Simulation summary

Q: What does HSE06 give for F occupying the oxygen site in a-InGaZnO4 cooled from the melt at 3 K/ps (fourfold O site in the pristine host with Zn at 1.97 Å and In at 2.10, 2.27 and 2.45 Å, EF = EC, ½F2 and ½O2 as references) (remark: a learned potential made the glass; not checked against measurements; one site in one model)?
A: The defect formation energy, q = +1 is -1.29 eV.

Q: What does rev-vdW-DF2 give for CHCC(CH)CHC_ads on ruthenium (10-15) (remark: this method missed its lab check)?
A: The formation energy ΔEf with respect to gaseous CH4 and H2 is 5.77 eV.